DFT results

Q: What does r2SCAN+U give for tetragonal ZnMnSnO$_{4}$ [P4$_{1}$22, No. 91] (300 K)?
A: The cubic forces at classical thermal displacements percent of harmonic is 16, the four phonon percent of heat carrying phonons scattering is 7 and the tunnelling percent of conductivity is 7.

Task: estimate the r²SCAN result for tetragonal BeIn$_{2}$S$_{4}$ [I-42m, No. 121] (600 K).
Answer: cubic forces at classical thermal displacements percent of harmonic 25, four phonon percent of heat carrying phonons scattering 15 and tunnelling percent of conductivity 2

Task: estimate the r²SCAN result for tetragonal PdCrTiO$_{6}$ [P4$_{2}$nm, No. 102] (600 K).
Answer: cubic forces at classical thermal displacements percent of harmonic 19, four phonon percent of heat carrying phonons scattering 19 and tunnelling percent of conductivity 34

Q: What does r2SCAN+rVV10 give for hexagonal ZnTe [P6$_{4}$22, No. 181] (300 K)?
A: The cubic forces at classical thermal displacements percent of harmonic is 22, the four phonon percent of heat carrying phonons scattering is 10 and the tunnelling percent of conductivity is 3.